Simulation summary

- OH-terminated amorphous HfO2 (6.7 OH nm⁻²), reaction O-H* + Hf(MeCp)2Me2 → O-Hf(MeCp)Me2* + MeCpH (Hf(MeCp)2Me2 = dimethylbis(methylcyclopentadienyl)hafnium) at a full inhibitor layer of acetic acid (bound by AcOH + OH* → C2H3O2* + H2O; 6.7 per nm²), less one molecule per cell,, surface cell area 1.19 nm²: ωB97M-V//r2SCAN+rVV10 (remark: not checked against measurements; a surface atom is drawn up, over an unknown barrier; one patch of a glass that a learned potential made) ΔEr for forming the adsorbed products from the non-interacting reactants -0.03 eV, ΔEr for non-interacting reactants going to non-interacting products 0.24 eV
- the reaction Ti(N(CH3)2)2(Cp)* → Ti(N(CH3)2)2* + (Cp)* on Si-terminated C49-TiSi2(021) (axes a < c < b): RPBE//rev-vdW-DF2 (remark: this method puts whole depositions too far uphill) ΔE of reaction with adsorbates at infinite separation 0.00 eV
- the reaction CH2OH* → HCHO* + H* on Al-terminated Al3Ti(110): r2SCAN+rVV10//rev-vdW-DF2 (remark: not checked against measurements) ΔE of reaction with adsorbates at infinite separation -0.32 eV
- CHNH2* → NH2* + CH* reaction on aluminum-terminated γ-TiAl(110): RPBE//rev-vdW-DF2 (remark: not checked against measurements) ΔE of reaction with adsorbates at infinite separation -1.35 eV
- the reaction cyclo[CH(O)CH2CH2CHCHCH]* → cyclo[CH(O)CH2CHCHCHCH]* + H* on Rh(111): optB88-vdW//rev-vdW-DF2 (remark: not checked against measurements) ΔE of reaction with adsorbates at infinite separation -0.09 eV
- *CH3CHCHC → *CH2CHCHC + *H on the Co/Si-terminated CoSi(100) facet: optB88-vdW//rev-vdW-DF2 (remark: not checked against measurements) ΔE of reaction with adsorbates at infinite separation 0.39 eV
- surface reaction Mo(OH)Cl4(ads) → MoOCl4(ads) + H(ads) on the Mo/N-terminated (001) plane of β-Mo2N: rev-vdW-DF2 (remark: this method puts whole depositions too far uphill) ΔE of reaction with adsorbates at infinite separation -0.46 eV
- the reaction RhCl3* + AlH2* → AlH2Cl* + RhCl2* on Al/Rh-terminated RhAl(110): optB88-vdW//rev-vdW-DF2 (remark: this method puts whole depositions too far uphill) ΔE of reaction with adsorbates at infinite separation -1.45 eV
- the reaction SiF3I* → SiF2I* + F* on Si-terminated TaSi2(10-12): optB88-vdW//rev-vdW-DF2 (remark: not checked against measurements) ΔE of reaction with adsorbates at infinite separation -0.55 eV
- W(110) bearing 3.5 terrace Cl per nm², etch step *WCl3 + *Cl → WCl4(g) (the W is an adatom, and takes Cl from the terrace), 1.13 nm² supercell: rev-vdW-DF2//r2SCAN+rVV10 (remark: not checked against measurements; the open-shell product is less sure) reaction energy to the separated products 5.89 eV
- adsorbate-free Si0.5Ge0.5(100) with p(2×2) dimer buckling, reaction PH2(tBu) → PH(tBu)* + H* (PH2(tBu) = (tert-butyl)phosphine), surface cell area 1.22 nm²: HSE06-D3(BJ)//r2SCAN+rVV10 (remark: not checked against measurements; one random arrangement of the alloy) ΔEr for forming the adsorbed products from the non-interacting reactants -2.12 eV
- amorphous Si2N2O functionalized with NH2 at 1.7/nm², OH at 3.4/nm² and NH at 3.4/nm², reaction N-H* + SiH4 → N-SiH3* + H2, surface cell area 1.18 nm²: HSE06-D3(BJ)//r2SCAN+rVV10 (remark: not checked against measurements; its edge-sharing tetrahedra may be unusually reactive; one patch of a glass that a learned potential made; the slab has a lower form) ΔEr for forming the adsorbed products from the non-interacting reactants -0.53 eV, ΔEr for non-interacting reactants going to non-interacting products -0.45 eV, gaseous product desorption energy 0.08 eV